Computed values

- In-Ga-Zn oxide (amorphous, 2:2:1 metal atomic ratio), interstitial H (charge 0; as H on metal; nearest metals In at 2.3 Å, Ga at 2.3 Å, In at 2.4 Å, Ga at 2.4 Å and Ga at 2.9 Å): HSE06 on r2SCAN geometries (remark: not checked against measurements; a learned potential made the glass; this form is never the stable one in HSE06) square root of the second central moment of the full EPR spectrum due to In, Ga and H hyperfine interactions 31.2 mT, overall ESR hyperfine broadening from In, Ga and H nuclei (standard deviation σ, single dominant nucleus excluded) 23.1 mT, normalized participation ratio of the spin density (~170-atom cell) 0.023